Computed values

ZrTa6B14 (P6/m, #175), hydrogen at an interstitial site by r²SCAN => binding energy Eb of one inserted H atom -2.43 eV, volume change on inserting one H atom 3.0 Å3, net spin moment change of the simulation cell after inserting one hydrogen atom 0.00 Bohr magnetons
Mg2Rh (I4/mmm, #139), hydrogen at an interstitial site by r²SCAN => binding energy Eb of one inserted H atom 0.30 eV, volume change on inserting one H atom 5.6 Å3, net spin moment change of the simulation cell after inserting one hydrogen atom 0.00 Bohr magnetons
CuAl4Sb3Te2 (C2, #5), hydrogen at an interstitial site by GGA-PBE => binding energy Eb of one inserted H atom -0.85 eV, volume change on inserting one H atom -2.2 Å3, net spin moment change of the simulation cell after inserting one hydrogen atom 0.00 Bohr magnetons
ScNi4Al8 (I4/mmm, #139), hydrogen at an interstitial site by r²SCAN => binding energy Eb of one inserted H atom -0.39 eV, volume change on inserting one H atom 2.1 Å3, net spin moment change of the simulation cell after inserting one hydrogen atom 0.00 Bohr magnetons
SmPdAl (Pnma, #62), hydrogen at an interstitial site by r²SCAN (remark: 4f moments left out) => binding energy Eb of one inserted H atom 0.21 eV, volume change on inserting one H atom 3.2 Å3, net spin moment change of the simulation cell after inserting one hydrogen atom 0.00 Bohr magnetons
LuMg3 (P4/nmm, #129), hydrogen at an interstitial site by r²SCAN => binding energy Eb of one inserted H atom 1.09 eV, volume change on inserting one H atom 1.9 Å3, net spin moment change of the simulation cell after inserting one hydrogen atom -1.12 Bohr magnetons
HfNi2Si2 (I4/mmm, #139), hydrogen at an interstitial site by r²SCAN => binding energy Eb of one inserted H atom -0.75 eV, volume change on inserting one H atom 2.3 Å3, net spin moment change of the simulation cell after inserting one hydrogen atom 0.00 Bohr magnetons
Ca3Pr3Mg4Pd12 (R3m), interstitial H by r²SCAN (remark: 4f moments left out) => binding energy Eb of one inserted H atom 0.56 eV, volume change on inserting one H atom -0.8 Å3, net spin moment change of the simulation cell after inserting one hydrogen atom 0.00 Bohr magnetons
Ca3Ni8Cd (R-3m, #166), hydrogen at an interstitial site by r²SCAN => binding energy Eb of one inserted H atom 0.61 eV, volume change on inserting one H atom 2.4 Å3, net spin moment change of the simulation cell after inserting one hydrogen atom -0.47 Bohr magnetons
Gd5Ni3 (I4/mcm, #140), hydrogen at an interstitial site by r²SCAN => binding energy Eb of one inserted H atom 0.84 eV, volume change on inserting one H atom 1.9 Å3, net spin moment change of the simulation cell after inserting one hydrogen atom -0.63 Bohr magnetons
ReAl6 (Cmcm, #63), hydrogen at an interstitial site by r²SCAN => binding energy Eb of one inserted H atom -0.35 eV, volume change on inserting one H atom 2.5 Å3, net spin moment change of the simulation cell after inserting one hydrogen atom 0.00 Bohr magnetons
Sc2Co3Si5 (P4/mnc, #128), hydrogen at an interstitial site by r²SCAN => binding energy Eb of one inserted H atom -0.60 eV, volume change on inserting one H atom 2.5 Å3, net spin moment change of the simulation cell after inserting one hydrogen atom 0.11 Bohr magnetons
C14 LuMg2 (P6_3/mmc, #194), hydrogen at an interstitial site by r²SCAN => binding energy Eb of one inserted H atom 0.51 eV, volume change on inserting one H atom 0.9 Å3, net spin moment change of the simulation cell after inserting one hydrogen atom 0.00 Bohr magnetons
Rh7Ga8 (Pm-3m, #221), hydrogen at an interstitial site by r²SCAN => binding energy Eb of one inserted H atom -0.81 eV, volume change on inserting one H atom 2.4 Å3, net spin moment change of the simulation cell after inserting one hydrogen atom 0.00 Bohr magnetons
CaF2-type platinum dialuminide, hydrogen at an interstitial site by r²SCAN => binding energy Eb of one inserted H atom -0.65 eV, volume change on inserting one H atom 2.8 Å3, net spin moment change of the simulation cell after inserting one hydrogen atom 0.00 Bohr magnetons
ScNiGa5 (P4/mmm, #123), hydrogen at an interstitial site by r²SCAN => binding energy Eb of one inserted H atom -0.82 eV, volume change on inserting one H atom 3.9 Å3, net spin moment change of the simulation cell after inserting one hydrogen atom 0.00 Bohr magnetons